third transition state in the aqueous cleavage of the Si-O bond of Si(OH)3-OH by HF2⁻, 4 further explicit waters, etchant at 1 mol/L, associative path; at this point: Si-O breaks by B3LYP-D4/C-PCM => internuclear distance of the scissile Si–O bond to the leaving group 2.309 Å, magnitude of the unstable-mode frequency 105 cm⁻¹
interfacial Ag in the Ir(111)/Si3N4(0001) coincidence interface (beta polymorph of Si3N4), most stable interstitial site, one solute atom per 1.60 nm², matched at 25:3 surface cells, rotated by 30°, Si3N4 strained by 3.2% and 3.2% by r²SCAN (remark: not checked against measurements; an idealized interface, with no sites tried inside the Si3N4) => E_seg relative to a substitutional site in bulk Ir (negative if bound) -1.05 eV
β-Si3N4(0001) with surface densities of 6.0 nm⁻² for NH2 and 6.0 nm⁻² for NH, band of the symmetric N-H stretch of NH2 bonded to Hf (the lower in wavenumber of 2 such; one mode per cell) at the reacting site before the step N-HfCl(NH2)2* + NH3 → N-Hf(NH2)3* + HCl (earlier: HfCl4 binds at N-H and loses Cl as HCl, then NH3 replaces the grafted group's Cl with NH2, releasing HCl (twice)), 1.5 nm² surface cell by rev-vdW-DF2 => mean length of the bonds involved in the stretch 1.028 Å
amorphous indium gallium zinc oxide with an atomic ratio of In:Ga:Zn = 4:1:1, In atom (with a share of the trapped electrons; neighbours O at 2.18, 2.21, 2.21, 2.25 and 2.36 Å; nearest metal In at 2.89 Å; 3.93 Å from the defect) at interstitial H (charge -1; as a hydroxyl; nearest metals In at 2.6 Å, In at 2.7 Å, In at 2.8 Å, Zn at 3.2 Å and In at 3.2 Å) by LAK ΔSCF on r2SCAN geometries (remark: not checked against measurements; a learned potential made the glass; it may ionize in a larger cell; metals trap two of the electrons, and in HSE06 such forms are almost never as stable as charge +1; without the cell's charged background, about 0.2 eV higher per unit of positive charge) => In 3d core-level shift (CLS) from the mean In binding energy in the pristine film -0.15 eV
perovskite SrHfO3 with 1 Zn for Hf and 2 La for Sr in 8 formula units, lowest arrangement found, stress-free, space group P1 by r2SCAN+rVV10 (remark: not checked against measurements) => ⟨Sr–X⟩ bond length 2.664 Å, shortest nearest-neighbour bond length at Sr sites 2.458 Å, ECN of Sr 7.7, maximum deviation of strontium from its ideal crystallographic position 0.29 Å, ⟨La–X⟩ bond length 2.560 Å, shortest nearest-neighbour bond length at La sites 2.364 Å
adsorbate-free Si(111) (2×2) surface with adatoms and rest atoms, S atom (bonded to H and C, and to Si of the surface) of intact adsorbed EtSH, adsorption density 0.65 nm⁻² by r2SCAN on r2SCAN+rVV10 geometries (remark: the real surface's full reconstruction is left out; at best metastable, as a reacted form is lower) => ground-state q_Bader(S) -0.04 e
LiF(100) surface, ligand transfer F* + CH3OH → OCH3* + HF, which hands OCH3 to a top Li atom (originally bonded to 5 F), 1.18 nm² supercell by ωB97M-V//r2SCAN+rVV10 (remark: not checked against measurements) => binding energy of the reactant on the surface before reaction (negative if bound) -0.40 eV, ΔE (separated reactants → separated products) 1.00 eV, ΔE from separated reactants to adsorbed products, prior to desorption 0.60 eV, E_des(product) 0.40 eV
nickel monosilicide in Pnma, #62, freestanding 1.28 nm (100) film, atomic layers: 20, termination: Si on Ni (both surfaces), as-cut outer layer spacing: 0.87 Å, adsorbate: H (ordered, top surface), coverage: 5.4 atoms/nm² by PBEsol on rescaled r2SCAN geometries (remark: this method missed its lab check on elements' work functions) => (Φ_top + Φ_bottom)/2 4.90 eV
amorphous SiO2 slab bearing 4.1 OH per square nanometer of surface, band of the symmetric C-H stretch of CH3 bonded to C (the lower in wavenumber of 2 such; one mode per cell) at the reacting site before the step (O)2Hf(NEtMe)2* + H2O → (O)2Hf(NEtMe)(OH)* + HNEtMe (earlier: Hf(NEtMe)4 binds at O-H and loses NEtMe as HNEtMe, then the grafted group loses NEtMe as HNEtMe to another O-H), 1.5 nm² surface cell by rev-vdW-DF2 (remark: one small patch, and a learned potential made the glass) => mean length of the bonds involved in the stretch 1.106 Å
hafnium disilicide in Cmcm, #63, C49 (axes c < a < b), relaxed uniaxial tension in the [100] direction by r²SCAN => ε_trans along [010] at ε_axial = +1% -0.3 %, ε_trans along [010] at ε_axial = +2.5% -0.8 %, ε_trans along [010] at ε_axial = +5% -1.5 %, ε_trans along [010] at ε_axial = +7.5% -2.0 %, ε_trans along [010] at ε_axial = +10% -2.6 %
amorphous HfO2 bearing 6.7 OH groups per square nanometer, N atom (bonded to 2 C and Hf, and to Hf of the surface) of intact adsorbed HfCp(NMe2)3, adsorption density 0.84 nm⁻² by HSE06 ΔSCF on r2SCAN+rVV10 geometries (remark: not checked against measurements; one small patch, and a learned potential made the glass; at best metastable, as a reacted form is lower; a bond of the surface opens) => core-level shift of N 1s, referenced to N bonded to 2 C and Hf in isolated HfCp(NMe2)3, mean of 3 such atoms -0.01 eV
TiN(100), initially bare, with N swapped for 3 F at 1.4 nm⁻², recoil ejection of Ti from the surface, single MD trajectory, 9.235 eV outward normal recoil of Ti (4 Ti-N, 1 Ti-F surface bonds, depth 2.04 Å below the top atom), cell area 0.71 nm², 0 K by r2SCAN molecular dynamics => ΔE_pot(t = 8.86 fs) 1.15 eV, ΔE_pot(t = 18.52 fs) 2.06 eV, ΔE_pot(t = 27.3 fs) 3.27 eV, ΔE_pot(t = 39.45 fs) 4.85 eV, ΔE_pot(t = 54.19 fs) 5.83 eV, ΔE_pot(t = 68.17 fs) 6.35 eV
bare Ag(111) surface, ordered monolayer of the phosphonic acid C2H7O3P (R-PO(OH)2 → RPO3H* + ½ H2, R = ethyl) by optB88-vdW on rev-vdW-DF2 geometries (remark: this kind of calculation missed its lab check) => optimal packing density among 3.47, 3.97 and 4.63 (lowest energy per molecule) 3.97 molecules/nm²
Sr4Zr3O10 in the Ruddlesden-Popper structure, film with +2% equibiaxial strain in the (001) plane, P21/c symmetry, Ruddlesden-Popper prototype cell axes, a ≤ b by LDA (remark: not checked against measurements; the Ruddlesden-Popper cell can't hold tilts that may lower it) => lattice constant a 4.147 Å, unit cell parameter b 4.147 Å, c-axis lattice constant 28.254 Å, volume per formula unit 242.89 Å^3, average cation–anion–cation bond angle between linked octahedra 156.6 degrees, largest absolute difference between a cell angle and 90° 0.4 degrees
ordered Mg0.75Cd0.25Te in P-43m, #215, interstitial Zn atom (Zn_i), chemically ordered alloy by r2SCAN+rVV10 with HSE06 band edges (remark: a lower state may be missing) => zero-phonon line energy E_ZPL for capture of a hole by the defect with charge 0 1.57 eV, Franck–Condon relaxation energy on hole trapping by the 0 charge state 0.50 eV, photoluminescence linewidth at room temperature for recombination of a valence-band hole with the defect in charge state 0 0.38 eV
α-quartz germanium oxide in P3121, #152, F–H complex (F_O–H_i), charge +1, spin 1/2, about C1 symmetry, nucleus: O with 2 Ge at 1.76 Å, 1.76 Å from the atom with the most spin by r2SCAN on HSE06 geometries (remark: this charge is never the stable one; in a test radical the isotropic part was over 25% off the all-electron value) => isotropic hyperfine parameter a for ¹⁷O -60.0 MHz, anisotropic ¹⁷O hyperfine coupling constant b (A∥ = a + 2b) -19.5 MHz
the gas-phase abstraction IrH(CO)4 + O → Ir(CO)4 + OH by transition-state theory with Eckart tunneling on PW6B95-D3(BJ)//ωB97X-D3(BJ) (remark: not checked against measurements; overstated, as the saddle lies below the reactants; strong spin-orbit coupling is left out) => log10 k at 100 °C (high-pressure limit, k in cm³ molecule⁻¹ s⁻¹) -10.6, log10 k at 200 °C (high-pressure limit, k in cm³ molecule⁻¹ s⁻¹) -10.8, log10 k at 300 °C (high-pressure limit, k in cm³ molecule⁻¹ s⁻¹) -10.9, log10 k at 400 °C (high-pressure limit, k in cm³ molecule⁻¹ s⁻¹) -11.0
zinc-blende GaAs in F-43m, S on As's site next to a vacancy of Ga, charge -2, atom: S with 3 Ga at 2.37 Å, part of the defect by r2SCAN ΔSCF (remark: such values missed their lab check, which had only other elements; one k-point can split like atoms by about 0.3 eV) => S 2p core-level shift with respect to S_As in the +1 charge state -1.22 eV, S 2p BE shift due to initial-state effects, relative to the S-on-As defect at q = +1 -1.37 eV, core-hole screening contribution to the S 2p binding-energy shift with respect to substitutional S_As with charge +1 0.15 eV
clean Si(001)-(2×1) capped with a single atomic layer of As, neutral Pb atom on Si's site, 2.36 nm² supercell by rev-vdW-DF2//r2SCAN+rVV10 (remark: r2SCAN+rVV10 missed its lab check; includes a rearrangement of the surface) => E_seg(9→3), site below a dimer row, negative = favourable 0.28 eV
hydroxylated α-Al2O3(0001) (15.3 bridging OH/nm²), band of the bend of OH bonded to two Al (mixed with the rock of CH3 bonded to Si; the 3rd highest in wavenumber of 3 such; 5 modes per cell) at the reacting site before the step O-SiMe3* + Al2Me6 → O-Al2Me5* + SiMe4 (earlier: SiMe3(NMe2) binds at O-H and loses NMe2 as HNMe2), 1.4 nm² surface cell by r2SCAN+rVV10 => participation of the named motion in the band 57 %
bare Ir(111) surface, ordered monolayer of the carboxylic acid C7H6O2 (R-COOH → RCOO* + ½ H2, R = phenyl), 2-molecule cell, 4.49 molecules/nm² by rev-vdW-DF2 (remark: this kind of calculation missed its lab check; such tilts were far too large) => average tail tilt angle from the surface normal 13 degrees
Si vacancy near the interface of HfO2/SiO2 on Si (110), 2.7 Å into the Si from interface 4, the lower (110) face of Si against SiO2, at a site bonded to 4 Si by TASK (remark: one site in one model; one charge is only metastable; a nearby site is lower; a lower state of another sort isn't counted; not converged with the cell's size; the same calculation in HSE06 missed its lab check) => E(+2/+1) − E_V, with E_V of Si -0.31 eV, E(+1/0) − E_V, with E_V of Si -0.10 eV
pristine β-Ga2O3(010), surface Ga atom (bonded to 3 O, and to C of the adsorbate; 0.2 Å below the adsorbate-free surface's top heavy atom) beside reacted hexafluorobutadiene (split into F (on Ga) and C4F5 (on Ga and O)), adsorption density 0.73 nm⁻² by PBEsol ΔSCF on r2SCAN+rVV10 geometries (remark: its lab check passed, but had no case like this; the surface is metastable, as it has a lower form; its calibration, in a metal, may not carry over; other products may be lower) => BE(Ga 2p3/2) relative to E_vac of the surface prior to adsorption (single-line experimental calibration) 1122.61 eV
GaSe multilayer (N = 4) with stacking sequence (AbbA)(BaaB)(AbbA)(BaaB), stacking listed bottom to top, anions in uppercase by LDA (remark: not checked against measurements) => lattice const. (fixed to the 1L value) 3.706 Å, electrostatic potential of the top vacuum region relative to the bottom one 0.0 mV, 2D sheet polarization normal to the plane (positive toward the top) 0.000 pC/m
gas-phase abstraction Sb(N(CH3)2)3 + CH3 → Sb(CH3NCH2)(N(CH3)2)2 + CH4 by ωB97M-V//ωB97X-D3(BJ) => molar reaction enthalpy Δ_rH at T = 298 K -64.2 kJ/mol, free enthalpy of reaction Δ_rG at 100 °C and 1 bar -66.3 kJ/mol, free enthalpy of reaction Δ_rG at 200 °C and 1 bar -66.8 kJ/mol, free enthalpy of reaction Δ_rG at 300 °C and 1 bar -67.3 kJ/mol, free enthalpy of reaction Δ_rG at 400 °C and 1 bar -67.7 kJ/mol
amorphous In-Zn oxide (In:Zn = 1:5), O atom (bonded to 1 In and 3 Zn; 3.77 Å from the defect) at interstitial H (charge -1; as a hydroxyl; nearest metals Zn at 2.3 Å, Zn at 2.3 Å, Zn at 2.5 Å, Zn at 2.5 Å and In at 2.6 Å) by HSE06 on r2SCAN geometries (remark: such values missed their lab check; a learned potential made the glass; it may ionize in a larger cell; metals trap two of the electrons, and in HSE06 such forms are almost never as stable as charge +1) => ¹⁷O quadrupolar coupling constant C_Q -1.26 MHz
HF attack on the Si–N bond of Si(SiH3)2(NH2)–NHSiH3 (SiRN cluster model) in water, associative attack at 1 molar etchant, with 3 more water molecules included explicitly by LC-ωPBE-D3(BJ)/SMD//B3LYP-D4 (remark: this method missed its lab check; probably overstates the barrier, as another protonated group would leave first; a lower path may exist; ωB97M-V's Si-N barriers are far below those from measured etch rates) => largest free energy barrier at 25 °C measured from the reactants or any preceding minimum 64.8 kJ/mol, common logarithm of the transition-state theory (TST) rate per bond per second in 1 molar etchant at 25 °C 1.4
Mo(CO)6 adsorbed on fluorinated bixbyite In2O3(111) with 3.4 bridging F per nm², molecularly adsorbed at 0.56 per nm² by r2SCAN+rVV10 => substrate deformation energy E_def,sub 0.03 eV, adsorbate distortion energy 0.05 eV, adsorbate-surface interaction energy E_int at the adsorbed geometry -0.79 eV, nonlocal dispersion contribution to the adsorption energy -0.45 eV
H2* splitting into 2 H* on Rh(211) precovered with 2.2 hfac per nm², 1.78 nm² cell, hfac: hexafluoroacetylacetonate by harmonic transition-state theory on rev-vdW-DF2 (remark: this method missed its lab check on clean surfaces' barriers; it may split as it lands; the search may have missed a lower arrangement of the layer) => log10 of the forward rate constant in s⁻¹ at 200 °C 13.0, log10 of the forward rate constant in s⁻¹ at 300 °C 13.1, log10 of the forward rate constant in s⁻¹ at 400 °C 13.1
yttrium-doped ZrO2 in the polar Pca2_1 phase, Y on 12.5% of cation sites with compensating V_O on 3.12% of O sites, in-plane lattice fixed to the polar phase's (111) plane at +2% biaxial strain, most stable orientation of this phase, one Zr28Y4O62 special quasirandom structure by r2SCAN+rVV10 (remark: the best-oriented polar phase is strongly distorted) => effective coordination number (ECN) of Y 6.9, mean interatomic distance from Y to its bonded neighbors 2.313 Å, effective coordination number (ECN) of Zr 6.3, mean interatomic distance from Zr to its bonded neighbors 2.142 Å, effective coordination number (ECN) of O 3.3, mean interatomic distance from O to its bonded neighbors 2.157 Å
layered hexagonal (held flat) GaN with Li on 2.08% of the cation sites and Ti on 4.17% of the cation sites, stress-free, one quasi-random Ga45Ti2LiN48 cell by r2SCAN+rVV10 (remark: not checked against measurements) => a 3.307 Å, c-axis lattice parameter 4.682 Å
reaction of HOCl with Ge(OH)3(SiH3) in water to give HCl and Ge(OH)3(OSiH3), 1 M undissociated species in pure water, implicit solvent only by ωB97M-V/C-PCM//B3LYP-D4 (remark: checked against only a few measurements) => ΔG at 25 °C -365.8 kJ/mol